First-principles data

Crystal	Symmetry	Case	Method	Result	experiment
TiRuCN	I$\bar{4}$m2	-	DFT (r2SCAN)	mass density 7.425 g/cm^3; mean nearest-neighbour (NN) spacing 2.107 Å; cell parameter a 4.294 Å; cell parameter along the c axis 8.488 Å; avg. NN distance at the Ru site (6 neighbors) 2.145 Å	-
NbO	Pm$\bar{3}$m	+2% biaxial strain in the (110) plane	DFT (r2SCAN)	mass density 7.045 g/cm^3; mean nearest-neighbour (NN) spacing 2.116 Å; shortest bond length from O to its first coordination sphere 2.116 Å; longest O–X distance (X = first-shell neighbor) 2.151 Å; perpendicular strain ε$_⊥$ along the (110) normal -1.382 %	unstrained NbO (cubic, Pm-3m): density 7.3 g/cm³ (theoretical density)
Co$_3$Ga$_2$B$_2$	Cmmm	-	DFT (r2SCAN)	mass density 8.239 g/cm^3; mean nearest-neighbour (NN) spacing 2.102 Å; cell parameter a 2.945 Å; cell parameter along the c axis 2.766 Å; avg. NN distance at the Ga site (14 neighbors) 2.637 Å	-
Li$_2$TeO$_3$	P321	-	DFT (r2SCAN)	mass density 4.073 g/cm^3; mean nearest-neighbour (NN) spacing 1.962 Å; cell parameter a 5.291 Å; cell parameter along the c axis 6.373 Å; avg. NN distance at the Li site (6 neighbors) 2.398 Å	-
La$_2$Pd$_4$PtAu$_3$Ag$_2$	Pm	-	DFT (r2SCAN)	mass density 12.31 g/cm^3; mean nearest-neighbour (NN) spacing 2.855 Å; cell parameter a 5.455 Å; cell parameter along the b axis 5.485 Å; cell parameter along the c axis 7.690 Å; conventional unit-cell parameter β 90.26 deg	-
ordered Hf$_{0.5}$Ti$_{0.5}$As$_{0.5}$P$_{0.5}$	P$\bar{6}$m2	-	DFT (r2SCAN)	mass density 7.884 g/cm^3; mean nearest-neighbour (NN) spacing 2.541 Å; cell parameter a 3.641 Å; cell parameter along the c axis 12.19 Å; avg. NN distance at the Ti site (6 neighbors) 2.556 Å	-
ordered InP$_{0.25}$As$_{0.5}$Sb$_{0.25}$	I$\bar{4}$	-	DFT (r2SCAN)	mass density 5.392 g/cm^3; mean nearest-neighbour (NN) spacing 2.631 Å; cell parameter a 6.170 Å; cell parameter along the c axis 12.33 Å; avg. NN distance at the In site (4 neighbors) 2.673 Å	-
BaTe	P63/mmc	-	DFT (r2SCAN)	mass density 5.024 g/cm^3; mean nearest-neighbour (NN) spacing 3.530 Å; cell parameter a 4.842 Å; cell parameter along the c axis 8.625 Å; avg. NN distance at the Te site (6 neighbors) 3.530 Å	BaTe (phase not stated): density 5.13 g/cm³ (cubic)
PbCl$_4$	I$\bar{4}$2m	-	HSE06+D3	mass density 3.321 g/cm^3; mean nearest-neighbour (NN) spacing 2.378 Å; cell parameter a 5.601 Å; cell parameter along the c axis 11.13 Å; avg. NN distance at the Pb site (4 neighbors) 2.378 Å	-
Pt3TeSSe4	No. 8	-	r2SCAN+D3(BJ)	mass density 9.137 g/cm^3; mean nearest-neighbour (NN) spacing 2.491 Å; cell parameter a 12.39 Å; cell parameter along the b axis 3.749 Å; cell parameter along the c axis 8.378 Å; conventional unit-cell parameter β 97.72 deg	-
Pb$_3$Zn$_2$SeTe$_4$	R3m	-	DFT (r2SCAN)	mass density 6.060 g/cm^3; mean nearest-neighbour (NN) spacing 2.793 Å; cell parameter a 4.285 Å; cell parameter along the c axis 69.35 Å; avg. NN distance at the Pb site (4 neighbors) 3.178 Å	-
Zr$_4$Zn$_3$AgIn$_4$	Imm2	-	DFT (r2SCAN)	mass density 7.903 g/cm^3; mean nearest-neighbour (NN) spacing 2.781 Å; cell parameter a 4.591 Å; cell parameter along the b axis 12.95 Å; cell parameter along the c axis 7.976 Å; mean separation ⟨d⟩ between silver and its 11 closest neighbors 3.025 Å	-
ordered WNbSi$_{1.5}$Ge$_{0.5}$	Pm	-	DFT (r2SCAN)	mass density 9.395 g/cm^3; mean nearest-neighbour (NN) spacing 2.549 Å; cell parameter a 5.280 Å; cell parameter along the b axis 3.177 Å; cell parameter along the c axis 7.484 Å; conventional unit-cell parameter β 90.02 deg	-
Au2In3Ag	P-4m2	-	DFT (r2SCAN)	mass density 10.25 g/cm^3; mean nearest-neighbour (NN) spacing 2.809 Å; cell parameter a 4.595 Å; cell parameter along the c axis 6.493 Å; avg. NN distance at the Ag site (4 neighbors) 2.825 Å	-
ordered Cd$_{0.5}$Hg$_{0.5}$S$_{0.25}$Se$_{0.25}$Te$_{0.5}$	Amm2	-	DFT (r2SCAN)	mass density 6.592 g/cm^3; mean nearest-neighbour (NN) spacing 2.670 Å; cell parameter a 4.474 Å; cell parameter along the b axis 8.942 Å; cell parameter along the c axis 12.50 Å; mean separation ⟨d⟩ between mercury and its 4 closest neighbors 2.739 Å	-
MgScAg$_4$	F$\bar{4}$3m	-	DFT (r2SCAN)	mass density 7.207 g/cm^3; mean nearest-neighbour (NN) spacing 2.888 Å; cell parameter a 7.728 Å; mean separation ⟨d⟩ between silver and its 6 closest neighbors 2.732 Å	-
Ba2BiSbO5	P21	-	DFT (r2SCAN)	mass density 6.904 g/cm^3; mean nearest-neighbour (NN) spacing 2.153 Å; cell parameter a 5.990 Å; cell parameter along the b axis 7.584 Å; cell parameter along the c axis 7.330 Å; conventional unit-cell parameter β 98.05 deg	-
WMo$_5$	C2/m	-	DFT (r2SCAN)	mass density 11.71 g/cm^3; mean nearest-neighbour (NN) spacing 2.728 Å; cell parameter a 9.462 Å; cell parameter along the b axis 4.457 Å; cell parameter along the c axis 5.469 Å; conventional unit-cell parameter β 125.3 deg	-
Sr$_3$Ca$_3$GeO$_8$	C2/m	-	DFT (r2SCAN)	mass density 4.209 g/cm^3; mean nearest-neighbour (NN) spacing 2.213 Å; cell parameter a 9.702 Å; cell parameter along the b axis 9.721 Å; cell parameter along the c axis 6.813 Å; conventional unit-cell parameter β 134.2 deg	-
ordered Cs$_{0.5}$Rb$_{1.5}$Te	P$\bar{4}$m2	-	DFT (r2SCAN)	mass density 3.284 g/cm^3; mean nearest-neighbour (NN) spacing 3.742 Å; cell parameter a 6.131 Å; cell parameter along the c axis 8.669 Å; avg. NN distance at the Te site (8 neighbors) 3.755 Å	-
Li$_2$InAsS$_4$	I$\bar{4}$2m	-	DFT (r2SCAN)	mass density 3.148 g/cm^3; mean nearest-neighbour (NN) spacing 2.381 Å; cell parameter a 6.603 Å; cell parameter along the c axis 8.028 Å; avg. NN distance at the In site (8 neighbors) 3.221 Å	-
Zn3Cd2In2S8	F222	-	DFT (r2SCAN)	mass density 4.335 g/cm^3; mean nearest-neighbour (NN) spacing 2.366 Å; cell parameter a 10.98 Å; cell parameter along the b axis 11.16 Å; cell parameter along the c axis 11.34 Å; mean separation ⟨d⟩ between zinc and its 4 closest neighbors 2.365 Å	-
ZnLa$_2$VO$_6$	R$\bar{3}$	-	hybrid DFT (HSE06)	mass density 6.789 g/cm^3; mean nearest-neighbour (NN) spacing 2.030 Å; cell parameter a 5.599 Å; cell parameter along the c axis 13.25 Å; avg. NN distance at the Zn site (6 neighbors) 2.081 Å	-
GeP	R$\bar{3}$m	-	r2SCAN+D3(BJ)	mass density 3.981 g/cm^3; mean nearest-neighbour (NN) spacing 2.334 Å; cell parameter a 3.619 Å; cell parameter along the c axis 22.86 Å; avg. NN distance at the Ge site (4 neighbors) 2.361 Å	GeP (tetragonal high-pressure phase (distorted NaCl), quenched, I4mm): density 4.9 g/cm³ (X-ray density)
InCl	P6$_3$/mmc	-	DFT (PBEsol)	mass density 3.279 g/cm^3; mean nearest-neighbour (NN) spacing 3.064 Å; cell parameter a 5.308 Å; cell parameter along the c axis 6.239 Å; avg. NN distance at the In site (4 neighbors) 3.078 Å	InCl (phase not stated): density 4.19 g/cm³ (cubic)
PbZn4Te5	Imm2	-	DFT (r2SCAN)	mass density 5.811 g/cm^3; mean nearest-neighbour (NN) spacing 2.694 Å; cell parameter a 4.373 Å; cell parameter along the b axis 23.17 Å; cell parameter along the c axis 6.242 Å; avg. NN distance at the Pb site (4 neighbors) 3.124 Å	-
Rh$_2$AgIn	P4/mmm	-	DFT (r2SCAN)	mass density 11.10 g/cm^3; mean nearest-neighbour (NN) spacing 2.739 Å; cell parameter a 3.182 Å; cell parameter along the c axis 6.330 Å; avg. NN distance at the Ag site (8 neighbors) 2.775 Å	-
NbCo$_2$Zn	Fm$\bar{3}$m	-	DFT (r2SCAN)	mass density 8.999 g/cm^3; mean nearest-neighbour (NN) spacing 2.548 Å; cell parameter a 5.885 Å; avg. NN distance at the Nb site (8 neighbors) 2.548 Å	-
ZnO	I4/m	-	DFT (PBEsol)	mass density 4.824 g/cm^3; mean nearest-neighbour (NN) spacing 1.896 Å; cell parameter a 8.199 Å; cell parameter along the c axis 3.334 Å; avg. NN distance at the Zn site (4 neighbors) 1.977 Å	ZnO (zincite, P63mc): density 5.7 g/cm³
Hf$_3$Ru$_3$BP$_2$	P$\bar{6}$2m	-	DFT (r2SCAN)	mass density 11.78 g/cm^3; mean nearest-neighbour (NN) spacing 2.461 Å; cell parameter a 6.444 Å; cell parameter along the c axis 3.573 Å; avg. NN distance at the Hf site (11 neighbors) 2.778 Å	-
ZnNiSb	F-43m	-	DFT (r2SCAN)	mass density 8.025 g/cm^3; mean nearest-neighbour (NN) spacing 2.547 Å; cell parameter a 5.882 Å; avg. NN distance at the Zn site (4 neighbors) 2.547 Å	-
KAgGa$_2$S$_4$	I$\bar{4}$2m	-	DFT (r2SCAN)	mass density 3.615 g/cm^3; mean nearest-neighbour (NN) spacing 2.424 Å; cell parameter a 5.310 Å; cell parameter along the c axis 13.51 Å; avg. NN distance at the K site (4 neighbors) 2.892 Å	-